DFT results

Calculations on BaPdSn in P213 with r2SCAN yield a NN Pd–Sn separation of 2.59 Å and a NN Ba–Pd separation of 3.29 Å.
Calculations on KCoNpS3 in P2_1/m with r2SCAN yield a NN Co–S separation of 2.34 Å, a NN Np–S separation of 2.71 Å and a NN K–S separation of 3.26 Å.
With r²SCAN+rVV10, we obtain for KPuSn2Br8 in P2/m a NN Pu–Br separation of 2.87 Å, a NN Sn–Br separation of 2.88 Å and a NN K–Br separation of 3.16 Å.
Calculations on Mg2RhTe in Cmcm with r2SCAN yield a NN Rh–Te separation of 2.66 Å and a NN Mg–Rh separation of 2.68 Å.
Calculations on BaZn2 in C2/m with r2SCAN yield a shortest Zn–Zn distance of 2.48 Å and a NN Ba–Zn separation of 3.46 Å.
With r²SCAN+rVV10, we obtain for InSbBr4 in C2/c a NN Sb–Br separation of 2.55 Å and a NN In–Br separation of 3.26 Å.
With r2SCAN, we obtain for Ca2InSn in P21/m a NN In–Sn separation of 2.92 Å, a NN Ca–In separation of 3.26 Å and a NN Ca–Sn separation of 3.31 Å.
Calculations on KNaReH9 in Pnma with r2SCAN yield a NN Re–H separation of 1.66 Å, a NN Na–H separation of 2.39 Å and a NN K–H separation of 2.75 Å.